First-principles data

- amorphous form of InGaZnO4, Ga atom (bonded to 4 O; 2.66 Å from the defect) at interstitial H (charge -1; as a hydroxyl; nearest metals Ga at 2.2 Å, Zn at 2.3 Å, Ga at 2.7 Å, Ga at 2.7 Å and In at 3.0 Å): r2SCAN (remark: not checked against measurements; a learned potential made the glass; metals trap two of the electrons, and in HSE06 such forms are almost never as stable as charge +1; without the cell's charged background, about 0.2 eV higher per unit of positive charge; with the core hole its sign may differ) initial-state contribution to the Ga 1s binding energy shift from the average over Ga atoms in the defect-free film 0.18 eV, initial-state Ga 1s core-level binding energy shift relative to the same atom in the defect-free structure -0.03 eV